DFT results

| Crystal | Space group | Functional | Result | measured |
|---|---|---|---|---|
| Au-In-Ga compound Au2In3Ga9 | Immm, #71 | r²SCAN | 4s-projected electron count per Ga site in the occupied bands 1.2; gallium 4s band centre (filled states only, Fermi level at zero) -5.99 eV; 4p-projected electron count per Ga site in the occupied bands 2.0; gallium 4p band centre (filled states only, Fermi level at zero) -3.98 eV | - |
| CoMnAlO4 | P4122 | r2SCAN+U | E_f -2.25 eV/atom | - |
| platinum iridium sulfide Pt2IrS6 | C2/m, #12 | r2SCAN+rVV10 | ε″ (interband, 0.5 eV) 25; ε″ (interband, 0.75 eV) 12; ε″ (interband, 1 eV) 6.5; ε″ (interband, 1.25 eV) 3.1; ε″ (interband, 1.5 eV) 5.2; ε″ (interband, 2 eV) 8.7 | - |
| scheelite-type ThGeO4 | - | r²SCAN | convex hull distance ΔE_hull 0.0 meV/atom; cohesive energy 6.54 eV/atom; density 7.99 g/cm³; ΔH_f (incl. SOC) -3.015 eV/atom | density = 7.98 g/cm³ (scheelite (α), directly measured density) |
| Y-Pd-In compound YPdIn | P-62m, #189 | r²SCAN | optical reflectivity R at 450 nm 50 %; optical reflectivity R at 550 nm 49 %; optical reflectivity R at 633 nm 48 %; optical reflectivity R at 650 nm 49 % | - |
| NiIr3Sb8 | P2/m | r²SCAN | optical reflectivity R at 450 nm 48 %; optical reflectivity R at 550 nm 45 %; optical reflectivity R at 633 nm 44 %; optical reflectivity R at 650 nm 44 % | - |
| titanium niobium germanide TiNbGe | I4/mmm, #139 | r²SCAN | 4p-projected electron count per Ge site in the occupied bands 3.1; germanium 4p band centre (filled states only, Fermi level at zero) -3.04 eV | - |
| Y-Rh-Ir compound Y3Rh2Ir | P-3m1, #164 | r²SCAN | stiffness coefficient c11 178 GPa; stiffness coefficient c12 101 GPa; stiffness coefficient c13 94.8 GPa; stiffness coefficient c33 182 GPa; stiffness coefficient c44 34.0 GPa; stiffness coefficient c14 -6.8 GPa | - |
| Rb3Br2Cl | P-3m1 | r2SCAN + SOC | E_g (r2SCAN+SOC) 4.91 eV | - |
| Ag3NpF8 | I4/mmm | r2SCAN+U | colour parameter L* 28; redness (a*) 1; yellowness (b*) -6; C* (CIELAB color) 6 | - |
| La-Pt-Ag compound LaPtAg2 | Cmcm, #63 | r²SCAN | ⟨V_Bader⟩(La) 21.6 Å³; ⟨V_Bader⟩(Pt) 23.4 Å³; ⟨V_Bader⟩(Ag) 21.0 Å³ | - |
| CuGaCr4Se8 | F-43m | r²SCAN | stiffness coefficient c11 119 GPa; stiffness coefficient c12 58.5 GPa; stiffness coefficient c44 44.5 GPa | - |
| La-Sc-Cu compound LaScCu3 | Cmcm, #63 | r²SCAN | elastic shear modulus 17.1 GPa; E-modulus 47.7 GPa; negative ratio of transverse to axial strain 0.40; density 6.42 g/cm³; bulk modulus −V(∂P/∂V) 73.3 GPa; Ranganathan–Ostoja-Starzewski anisotropy index 0.78 | - |
| ThTl3 | Pm-3m | r²SCAN | volume-normalised absorption cross-section of a small spherical particle in water over 400–700 nm 19 μm²/μm³; volume-normalised absorption cross-section of a small spherical particle in water over 700–1350 nm 3.5 μm²/μm³ | - |
| CsGdCoO3 | Cmcm | r2SCAN+U | convex hull distance ΔE_hull 32 meV/atom; density 5.91 g/cm³ | - |
| InCrSe3 | Cmc21 | r2SCAN+rVV10 | stiffness coefficient c11 101 GPa; stiffness coefficient c12 18.7 GPa; stiffness coefficient c13 38.0 GPa; stiffness coefficient c22 40.5 GPa; stiffness coefficient c23 16.4 GPa; stiffness coefficient c33 125 GPa | - |